4H-SiC (0001)–NbN interface by DFT (r2SCAN) -> energy per unit interface area 0.31 J m⁻²
VN on Ge(001) by DFT (r2SCAN) -> energy per unit interface area 1.24 J m⁻²